α-cristobalite SiO<sub>2</sub>(101) surface with 4.9 single silanol groups per nm², band of the symmetric N-C stretch of CH3 bonded to N (3 modes per cell) at the reacting site after the step Ge-O-H* + Hf(NMe2)4 → Ge-O-Hf(NMe2)3* + HNMe2 (earlier: GeCl4 binds at O-H and loses Cl as HCl, then H2O replaces the grafted group's Cl with OH, releasing HCl (three times)), A<sub>cell</sub> = 1.6 nm² | r2SCAN+rVV10 (remark: the product may have lower forms) | mean bond length ⟨r⟩ of the stretching bonds 1.453 Å | interatomic force constant along the bond axis, from the Cartesian Hessian 20.0 eV/Å² | contribution of the assigned motion to the band 63 %